compound & symmetry & system & method & volume [Å³/atom] \\
\hline
Zn₂HfSnO₆ & R3 & +0.8% (11-20) biaxial strain & GGA-PBEsol & 11.5 \\
AlInAsSb & Pmm2 & - & GGA-PBE & 29.9 \\